Computed values

C10H26Co3N4O20P4 [P-1] by r2SCAN+U+rVV10 → formation enthalpy -0.95 eV atom⁻¹
KAg2NbBr8 [P-1] by r2SCAN+rVV10 → formation enthalpy -0.93 eV atom⁻¹
Ba2Ag4SnBi3 [P-4m2] by r2SCAN+rVV10 → formation enthalpy -0.46 eV atom⁻¹
TmPtAs [P6_3/mmc] by DFT (r2SCAN) → formation enthalpy -1.35 eV atom⁻¹
Ba6Co25S27 [P-1] by DFT (r2SCAN) → formation enthalpy -0.81 eV atom⁻¹
ErCd3 [Cmcm] by DFT (r2SCAN) → formation enthalpy -0.31 eV atom⁻¹
TlNb3VCl11 [Pnma] by r2SCAN+U → formation enthalpy -1.54 eV atom⁻¹
Mn3Al4 [C2/m] by DFT (r2SCAN) → formation enthalpy -0.18 eV atom⁻¹
Cs2AgNbS4 [Fddd] by r2SCAN+rVV10 → formation enthalpy -1.22 eV atom⁻¹
Fe [R-3m] by DFT (r2SCAN) → formation enthalpy 0.14 eV atom⁻¹
Sr2VMoO6 [P2/m] by r2SCAN+U → formation enthalpy -2.79 eV atom⁻¹
BaCa2Au [Immm] by DFT (r2SCAN) → formation enthalpy -0.41 eV atom⁻¹